Calculated properties

Formula, Symmetry, Case, Method, Remark, Result
amorphous indium gallium zinc oxide with an atomic ratio of In:Ga:Zn = 3:1:1, -, "O atom (neighbours Zn at 1.95 Å (which has 4 O), In at 2.11 Å (5 O), In at 2.15 Å (6 O), In at 2.20 Å (6 O); 2.27 Å from the defect) at an O vacancy with one H 3.9 Å away (charge +1; as H on metal; the missing O was bonded to 1 In and 3 Zn; the metals nearest to the vacant site are Zn at 2.0 Å, Zn at 2.1 Å, Zn at 2.4 Å, In at 2.5 Å and In at 3.0 Å)", r2SCAN ΔSCF, "not checked against measurements; a learned potential made the glass; without the cell's charged background, about 0.2 eV higher per unit of positive charge", core-electron binding energy shift ΔCEBE of O 1s from the O mean in the defect-free film 0.41 eV
Al2O3 on cation-terminated In0.5Ga0.5As(001), -, O atom (bonded to 3 Al at 1.78 to 1.87 Å; 2.9 Å from the defect's centre; 2.3 Å into the amorphous Al2O3 from the interface) at a Ga dangling bond (backed by two As and one O) with added OH (charge 0; 0.2 Å into the amorphous Al2O3 from the interface) in a stack, HSE06 ΔSCF, atoms' shifts narrowly missed their lab check; one small model of the interface; the alloy is an ordered stand-in, defect-induced shift in the O 1s binding energy of the same atom 0.15 eV
amorphous InGaZnO4 with an amorphous Al2O3 overlayer, -, "O atom (bonded to 1 Ga at 1.97 Å, 1 Zn at 2.09 Å and 2 In at 2.11 to 2.45 Å; 1.2 Å from the defect's centre; 6.8 Å into the amorphous InGaZnO4 from the other interface) at an O vacancy (charge +2; 6.4 Å into the amorphous InGaZnO4 from the interface) in a stack", r2SCAN ΔSCF on HSE06 geometries, atoms' shifts narrowly missed their lab check; one small model of the interface; includes a wider rearrangement of the stack; atoms move off their sites; the defect has rebonded away from its first site, "O 1s BE shift (reference: mean peak position inside the amorphous InGaZnO4, defect absent) 0.97 eV"
amorphous In-Ga oxide (In:Ga = 1:5), -, "O atom (neighbours Ga at 1.85 Å (which has 5 O), Ga at 1.88 Å (5 O), Ga at 1.94 Å (4 O); 2.62 Å from the defect) at an O vacancy (charge 0; the missing O was bonded to 3 Ga; nearest metals Ga at 1.5 Å, Ga at 1.6 Å, Ga at 2.1 Å, Ga at 3.3 Å and Ga at 3.4 Å)", HSE06 ΔSCF on r2SCAN geometries, not checked against measurements; a learned potential made the glass, core-electron binding energy shift ΔCEBE of O 1s from the O mean in the defect-free film 0.36 eV
amorphous In-Zn-O with In:Zn = 1:2, -, "O atom (neighbours Zn at 1.92 Å (which has 3 O), In at 2.10 Å (5 O), Zn at 2.11 Å (5 O), In at 2.19 Å (5 O); 2.94 Å from the defect) at an O vacancy holding one H (charge +1; as H on metal; the missing O was bonded to 1 In and 3 Zn; nearest metals Zn at 1.9 Å, Zn at 1.9 Å, In at 2.4 Å, Zn at 2.8 Å and In at 3.0 Å)", r2SCAN ΔSCF, "not checked against measurements; a learned potential made the glass; includes a lasting rearrangement of the glass; without the cell's charged background, about 0.2 eV higher per unit of positive charge", core-electron binding energy shift ΔCEBE of O 1s from the O mean in the defect-free film 0.14 eV
amorphous-phase In2O3, -, "O atom (neighbours In at 2.09 Å (which has 4 O), In at 2.22 Å (6 O), In at 2.24 Å (6 O), In at 2.45 Å (6 O)), quenched sample no. 7, free of defects", r2SCAN ΔSCF, not checked against measurements; a learned potential made the glass, core-electron binding energy shift ΔCEBE of O 1s from the O mean in the defect-free film 0.10 eV
amorphous indium gallium zinc oxide with an atomic ratio of In:Ga:Zn = 1:3:6, -, "O atom (of a hydroxyl; neighbours Zn at 1.98 Å (which has 4 O), Zn at 2.15 Å (5 O), In at 2.33 Å (6 O); H at 0.983 Å; 0.98 Å from the defect) at interstitial H (charge +1; as a hydroxyl; nearest metals Zn at 2.4 Å, Zn at 2.4 Å, Zn at 2.5 Å, In at 2.8 Å and Ga at 2.8 Å)", LAK ΔSCF on r2SCAN geometries, "a learned potential made the glass; includes a lasting rearrangement of the glass; without the cell's charged background, about 0.2 eV higher per unit of positive charge", core-electron binding energy shift ΔCEBE of O 1s from the O mean in the defect-free film 1.48 eV
amorphous In-Ga-O with In:Ga = 1:1, -, "O atom (neighbours Ga at 1.81 Å (which has 4 O), Ga at 1.92 Å (5 O), In at 2.22 Å (5 O); 3.31 Å from the defect) at an O vacancy holding one H (charge -1; as H on metal; the missing O was bonded to 3 In and 1 Ga; nearest metals Ga at 1.5 Å, In at 2.4 Å, In at 2.4 Å, In at 2.5 Å and Ga at 3.6 Å)", LAK ΔSCF on r2SCAN geometries, "not checked against measurements; a learned potential made the glass; it may ionize in a larger cell; metals trap two of the electrons, and in HSE06 such forms are almost never as stable as charge +1; without the cell's charged background, about 0.2 eV higher per unit of positive charge", core-electron binding energy shift ΔCEBE of O 1s from the O mean in the defect-free film -0.81 eV
hydroxylated anatase TiO2(001) surface (4.7 terminal OH/nm²), -, "O atom (bonded to Mo) of intact adsorbed MoO2Cl2, adsorbed at an areal density of 0.78/nm²", r2SCAN ΔSCF on r2SCAN+rVV10 geometries, not checked against measurements; the real surface's full reconstruction is left out, "ΔBE(O 1s) vs. O bonded to Mo in MoO2Cl2(g) -1.26 eV; O 1s CLS in the initial-state approximation, relative to O bonded to Mo in isolated MoO2Cl2 molecules 0.31 eV; core-hole screening part of the O 1s CLS relative to O bonded to Mo in an isolated MoO2Cl2 molecule -1.57 eV"
amorphous indium gallium zinc oxide with an atomic ratio of In:Ga:Zn = 5:1:6, -, "O atom (neighbours Zn at 2.00 Å (which has 5 O), In at 2.11 Å (6 O), In at 2.15 Å (5 O), In at 2.28 Å (6 O)), quenched sample no. 5, free of defects", HSE06 ΔSCF on r2SCAN geometries, not checked against measurements; a learned potential made the glass, core-electron binding energy shift ΔCEBE of O 1s from the O mean in the defect-free film -0.41 eV
amorphous indium gallium zinc oxide with an atomic ratio of In:Ga:Zn = 5:1:3, -, "O atom (neighbours In at 2.05 Å (which has 5 O), Zn at 2.05 Å (4 O), Zn at 2.06 Å (4 O), In at 2.16 Å (5 O); 2.5 Å from the defect) at an O vacancy (charge +2; the missing O was bonded to 2 In and 2 Zn; nearest metals In at 2.3 Å, In at 2.5 Å, Zn at 2.5 Å, Zn at 2.7 Å and Zn at 2.8 Å)", r2SCAN ΔSCF, "not checked against measurements; a learned potential made the glass; includes a lasting rearrangement of the glass; without the cell's charged background, about 0.2 eV higher per unit of positive charge", core-electron binding energy shift ΔCEBE of O 1s from the O mean in the defect-free film 0.86 eV
amorphous HfO2 on amorphous SiO2, -, added O atom (bonded to 1 Si at 1.62 Å and 2 Hf at 2.14 to 2.30 Å; 0.3 Å into the amorphous SiO2 from the interface) at interstitial O (charge -2; 0.3 Å into the amorphous SiO2 from the interface) in a stack, r2SCAN ΔSCF on HSE06 geometries, atoms' shifts narrowly missed their lab check; one small model of the interface; includes a wider rearrangement of the stack; atoms move off their sites; includes this model's interface dipole, "O 1s BE shift (reference: mean peak position inside the amorphous HfO2, defect absent) 0.55 eV"
"hydroxylated α-Al2O3(0001), with 15.3 bridging OH per nm²", -, "O atom (in C4H10AlO4; bonded to H and O; accepting an H bond from O, donating an H bond to O) of the adsorbed product of the step O-AlMe(OiPr)* + O3 → O-AlMe(OCMe2-OOOH)* (earlier: AlMe2(OiPr) monomer binds at O-H and loses Me as CH4), coverage 0.73 per nm²", r2SCAN ΔSCF on r2SCAN+rVV10 geometries, "not checked against measurements; the product may have lower forms; less sure, as electrons probably drifted into a level that the hole pulls down", O 1s binding energy shift relative to O bonded to O in gas-phase O3 -4.27 eV; final-state contribution to the O 1s core-level shift relative to O bonded to O in gas-phase O3 -1.64 eV
atomistic model 2 of SiO2 on the (111) surface of silicon, -, "O atom (bonded to 2 Si at 1.61 to 1.66 Å with an angle of 140°; 3.7 Å from the defect's centre; at the interface) at a Si dangling bond (backed by three Si, a centre of the Pb family) (charge -1; 1.2 Å into the Si from the interface) in a stack", r2SCAN ΔSCF on HSE06 geometries, atoms' shifts narrowly missed their lab check; one small model of the interface, defect-induced shift in the O 1s binding energy of the same atom -0.42 eV
quartz-type GeO2, -, "Y-on-Ge substitution next to a H interstitial defect (Y_Ge–H_i), charge 0, atom: O with 1 Ge at 1.71 Å and 1 Y at 2.07 Å, 2.1 Å from the defect", r2SCAN ΔSCF, such values missed their lab check, O 1s core-level shift relative to the perfect crystal -1.53 eV; initial-state term of ΔE_B(O 1s) (defective minus perfect crystal) -1.41 eV; final-state term of the O 1s CLS (referenced to the defect-free bulk) -0.12 eV
wurtzite ZnO, P63mc, "Li on Zn's site next to interstitial Li, charge 0, atom: O with 2 Li at 1.95 to 1.96 Å and 3 Zn at 1.97 to 2.00 Å, 1.9 Å from the defect", PBEsol ΔSCF on r2SCAN geometries, such values missed their lab check, O 1s core-level shift relative to the perfect crystal -0.17 eV
amorphous InGaZnO4 (cooled at 3 K/ps), -, "O atom (neighbours Ga at 2.11 Å (which has 5 O), In at 2.16 Å (5 O), In at 2.18 Å (5 O), In at 2.20 Å (6 O); 3.09 Å from the defect) at an O vacancy (charge +2; the missing O was bonded to 1 Ga and 2 Zn; nearest metals Zn at 2.1 Å, Ga at 2.1 Å, Zn at 2.9 Å, In at 2.9 Å and Ga at 3.1 Å)", r2SCAN ΔSCF, "not checked against measurements; a learned potential made the glass; includes a lasting rearrangement of the glass; without the cell's charged background, about 0.2 eV higher per unit of positive charge", core-electron binding energy shift ΔCEBE of O 1s from the O mean in the defect-free film -0.42 eV
amorphous In3GaZn2O8 with an amorphous HfO2 overlayer, -, O atom (bonded to 1 In at 2.02 Å and 2 Hf at 2.05 to 2.17 Å; 2.3 Å from the defect's centre; 0.3 Å into the amorphous In3GaZn2O8 from the interface) at an O vacancy (charge +2; 0.7 Å into the amorphous In3GaZn2O8 from the interface) in a stack, HSE06 ΔSCF, atoms' shifts narrowly missed their lab check; one small model of the interface, "O 1s BE shift (reference: mean peak position inside the amorphous In3GaZn2O8, defect absent) 0.24 eV"
amorphous indium gallium zinc oxide with an atomic ratio of In:Ga:Zn = 4:1:1, -, "O atom (neighbours Ga at 1.83 Å (which has 4 O), In at 2.06 Å (5 O), In at 2.11 Å (5 O); 2.66 Å from the defect) at an O vacancy (charge +2; the missing O was bonded to 2 In and 1 Ga; nearest metals In at 2.3 Å, Ga at 2.6 Å, In at 2.8 Å, Zn at 3.0 Å and In at 3.8 Å)", LAK ΔSCF on r2SCAN geometries, "not checked against measurements; a learned potential made the glass; without the cell's charged background, about 0.2 eV higher per unit of positive charge", core-electron binding energy shift ΔCEBE of O 1s from the O mean in the defect-free film 0.25 eV
amorphous indium gallium zinc oxide with an atomic ratio of In:Ga:Zn = 2:3:1, -, "O atom (neighbours Ga at 1.81 Å (which has 4 O), In at 2.11 Å (6 O), In at 2.15 Å (5 O)), quenched sample no. 8, free of defects", r2SCAN ΔSCF, not checked against measurements; a learned potential made the glass, core-electron binding energy shift ΔCEBE of O 1s from the O mean in the defect-free film 0.11 eV
film of HfO2 on SiO2-covered Si(001), -, O atom (bonded to 4 Hf at 2.10 to 2.50 Å; 5.2 Å from the defect's centre; 3.1 Å into the amorphous HfO2 from the SiO2/HfO2 interface nearest the channel's upper face) at an O vacancy (charge 0; 4.5 Å into the amorphous HfO2 from the SiO2/HfO2 interface nearest the channel's upper face) in a stack, r2SCAN ΔSCF on HSE06 geometries, "atoms' shifts narrowly missed their lab check; one small model of the interface; without the defect, a final state kept from drawing electrons into an empty level; a final state kept from drawing electrons into an empty level", defect-induced shift in the O 1s binding energy of the same atom 0.05 eV
bare a-HfO2 surface, -, "O atom (bonded to H and C, and to Hf of the surface; donating an H bond to O) of intact adsorbed EtOH, adsorbed at an areal density of 0.84/nm²", PBEsol ΔSCF on r2SCAN+rVV10 geometries, "not checked against measurements; one small patch, and a learned potential made the glass; at best metastable, as a reacted form is lower", O 1s core-level shift relative to O bonded to H and C in gaseous EtOH -0.91 eV
amorphous In-Ga-O with In:Ga = 1:2, -, "O atom (neighbours Ga at 1.85 Å (which has 4 O), In at 2.17 Å (6 O), Ga at 2.21 Å (5 O), In at 2.28 Å (6 O); 3.78 Å from the defect) at an O vacancy holding one H (charge +1; as H on metal; the missing O was bonded to 3 Ga; nearest metals Ga at 1.9 Å, Ga at 2.3 Å, Ga at 2.7 Å, Ga at 2.9 Å and Ga at 2.9 Å)", r2SCAN ΔSCF, "not checked against measurements; a learned potential made the glass; without the cell's charged background, about 0.2 eV higher per unit of positive charge", core-electron binding energy shift ΔCEBE of O 1s from the O mean in the defect-free film -0.13 eV
amorphous Al2O3 on amorphous In3GaZn2O8, -, O atom (bonded to 3 Al at 1.79 to 1.85 Å; 2.5 Å from the defect's centre; 5.3 Å into the amorphous Al2O3 from the other interface) at an O vacancy (charge 0; 5.2 Å into the amorphous Al2O3 from the interface) in a stack, PBEsol ΔSCF on HSE06 geometries, atoms' shifts narrowly missed their lab check; one small model of the interface, "O 1s BE shift (reference: mean peak position inside the amorphous Al2O3, defect absent) 0.05 eV; O 1s initial-state shift with respect to the average binding energy in the interior of the amorphous Al2O3 without the defect 0.40 eV; screening contribution to the O 1s binding-energy shift with respect to the average inside the a-Al2O3 without the defect -0.35 eV"